W solute at the Cu Σ5(310)[001] STGB (fcc), 1.24 solute atoms per nm² by GGA-PBEsol (remark: the same calculation in r2SCAN missed its lab check) -> E_seg at the most stable site (reference: most stable site in bulk Cu, negative = bound) -0.72 eV